Q: What does PBEsol on HSE06 geometries give for a nitrogen interstitial in wurtzite GaN [P6_3mc] (charge 0, spin 1/2, about Cs symmetry, nucleus: Ga with 4 N at 1.89 to 1.94 Å, 2.63 Å from the atom with the most spin, mean of 2 alike) (remark: the isotropic part lacks core polarization)?
A: The gallium-69 contact hyperfine constant is 206 MHz and the ⁶⁹Ga anisotropic hyperfine parameter b (A∥ = a + 2b) is 23.0 MHz.